We ran r2SCAN on the bcc Mo(110) / about 10 Å of melt-quenched TaN / fcc Cu(111) junction (mean of 3 small samples, listed from the bottom up, matched at 11:14 surface cells, strained by up to 1.7%, each crystal's close-packed rows turned from the last one's by 4°) (remark: this method missed its lab check; a learned potential made the glass) and found that its rigid work of separation (at the weakest rigid cut) is 3.00 J/m² and its relaxed work of separation (at the weakest rigid cut) is 2.82 J/m².
We ran RPBE on fcc Cu(111) / ≈10 Å melt-quenched a-W5Si3 / fcc Cu(111) (the lowest in energy of 3 small samples, listed from the bottom up, close-packed rows parallel, the two leads twinned) (remark: the same calculation in r2SCAN missed its lab check; a learned potential made the glass) and found that its rigid work of separation (at the weakest rigid cut) is 2.32 J/m², its relaxed work of separation (at the weakest rigid cut) is 1.94 J/m², its rigid work of separation (between the lower Cu and the W5Si3) is 2.32 J/m² and its rigid work of separation (between the W5Si3 and the upper Cu) is 2.73 J/m².
We ran r2SCAN on the bcc Mo(110) / about 10 Å of melt-quenched W2C / bcc Mo(110) junction (mean of 3 small samples, listed from the bottom up, close-packed rows parallel) (remark: this method missed its lab check; a learned potential made the glass; the film has reacted with the leads) and found that its rigid work of separation (at the weakest rigid cut) is 5.98 J/m² and its relaxed work of separation (at the weakest rigid cut) is 5.08 J/m².
When fcc Ir(111) / ≈10 Å melt-quenched a-W2N / fcc Ir(111) (mean of 3 small samples, listed from the bottom up, close-packed rows parallel, the two leads aligned) is calculated with r2SCAN (remark: this method missed its lab check; a learned potential made the glass), the rigid work of separation (at the weakest rigid cut) is 4.08 J/m² and the relaxed work of separation (at the weakest rigid cut) is 3.93 J/m².